{"formula": "potassium tin hydride (K₂SnH₆)", "sg": "Fm-3m", "xc": "AM05", "theoretical direct gap Eg,dir [eV]": 1.554}
{"formula": "half-Heusler PtSnTi", "xc": "LAK", "theoretical direct gap Eg,dir [eV]": 1.688}
{"formula": "SrCa2Te3", "sg": "P-3m1", "xc": "LDA", "theoretical direct gap Eg,dir [eV]": 2.471}
{"formula": "PbCd4Se5", "sg": "Imm2", "case": "+3.6% shear strain between [100] and [010]", "xc": "DD-RSH-CAM+SOC", "theoretical direct gap Eg,dir [eV]": 2.400}
{"formula": "AtH₂Na₃", "sg": "I4/mmm", "case": "+2% biaxial strain in the (001) plane", "xc": "WC", "theoretical direct gap Eg,dir [eV]": 3.339}
{"formula": "I₂O₆RbTl", "sg": "Pm", "xc": "HSE06", "theoretical direct gap Eg,dir [eV]": 4.055}
{"formula": "Pt₂S₃Se₅Ti₂", "sg": "Pm", "case": "+2.25% uniaxial strain along [001]", "xc": "SCAN+rVV10", "remark": "doubtful: the gap is so narrow that the bands may be crossed or inverted", "theoretical direct gap Eg,dir [eV]": 0.117}
{"formula": "rubidium cadmium chloride (RbCdCl₃)", "sg": "P6₃/mmc", "case": "-1.5% biaxial strain in the (10-10) plane", "xc": "HSE06", "theoretical direct gap Eg,dir [eV]": 4.906, "total energy per atom referenced to zero strain [meV atom⁻¹]": 1.400, "mean in-plane stress σ∥ (positive = tensile) [GPa]": -0.515}
{"formula": "cesium magnesium bromide (CsMgBr₃)", "sg": "P6₃/mmc", "xc": "HSE06", "theoretical direct gap Eg,dir [eV]": 5.254}
{"formula": "MgCN2", "sg": "R-3m", "case": "-1% uniaxial strain along [0001]", "xc": "HSE06", "theoretical direct gap Eg,dir [eV]": 5.852, "total energy per atom referenced to zero strain [meV atom⁻¹]": 1.285, "uniaxial tensile stress (negative in compression) [GPa]": -3.609}
{"formula": "strontium scandium niobium oxide (Sr₂ScNbO₆)", "sg": "R-3", "xc": "TPSSh", "theoretical direct gap Eg,dir [eV]": 4.197}
{"formula": "CGeSn₂", "sg": "I-42d", "xc": "HSE06", "theoretical direct gap Eg,dir [eV]": 0.495}
{"formula": "SSe₂Sr₃", "sg": "P-3m1", "xc": "LMBJ", "theoretical direct gap Eg,dir [eV]": 3.697}
{"formula": "scandium indium yttrium nitride (ScIn₂YN₄)", "sg": "R3m", "xc": "mBEEF", "theoretical direct gap Eg,dir [eV]": 1.781}
{"formula": "Ba₄IPTe₂", "sg": "I4/mmm", "xc": "PBEsol", "theoretical direct gap Eg,dir [eV]": 0.763}
{"formula": "monoclinic AlNbO₄", "sg": "C2/m", "case": "+1% biaxial strain in the (001) plane", "xc": "r2SCAN+D3(BJ)-ATM", "theoretical direct gap Eg,dir [eV]": 4.256}
{"formula": "LaH2I", "sg": "P-3m1", "case": "+1.8% shear strain between [11-20] and [0001]", "xc": "r2SCAN+rVV10+SOC", "theoretical direct gap Eg,dir [eV]": 2.928}
{"formula": "strontium tin selenide (SrSnSe₂)", "sg": "Cm", "xc": "HSE06", "theoretical direct gap Eg,dir [eV]": 0.783}
{"formula": "NaSbSe₂", "sg": "R-3m", "experimental value": "NaSbSe2 (Fm-3m): band gap = 1.3 eV (298 K, approximate)", "xc": "Hartree-Fock", "theoretical direct gap Eg,dir [eV]": 6.172}
{"formula": "bismuth scandium aluminum oxide (Bi₂ScAlO₆)", "sg": "R3", "case": "-0.75% biaxial strain in the (0001) plane", "xc": "PBEsol", "theoretical direct gap Eg,dir [eV]": 2.963}
{"formula": "As₄Cd₂SiSn", "sg": "I-4", "xc": "HSEsol+SOC", "theoretical direct gap Eg,dir [eV]": 0.660}
{"formula": "cubic Ge₂In₂O₇", "experimental value": "Ge2In2O7 (C2/m): band gap = 4.43 eV", "xc": "MN12-SX", "theoretical direct gap Eg,dir [eV]": 2.246}
{"formula": "barium calcium cadmium selenide (BaCaCdSe₃)", "sg": "Cmcm", "xc": "LDA", "theoretical direct gap Eg,dir [eV]": 1.600}
{"formula": "InAl3P2As2", "sg": "P-4m2", "case": "+2% uniaxial strain along [110]", "xc": "PBEsol", "theoretical direct gap Eg,dir [eV]": 1.166}